DFT results

Formula	Symmetry	System	Functional	DOS near EF (about ±0.2 eV) [states/eV per atom]
tetragonal Pd5Pt	P4/mmm	same cell size and shape as Pd5Ni	OFR2	1.954